Computed values

yttrium platinum arsenide (YPtAs) (P6₃/mmc, no. 194), element: As
functional: r2SCAN, initial state alone
mean initial-state estimate of the As 3d5/2 binding energy: 40.93 eV
range of the initial-state estimates of As 3d5/2 over the sites: 0.00 eV

calcium yttrium copper arsenide (CaYCuAs₂) (R3m, no. 160), element: As
functional: r2SCAN, initial state alone
mean initial-state estimate of the As 3d5/2 binding energy: 40.00 eV
range of the initial-state estimates of As 3d5/2 over the sites: 1.57 eV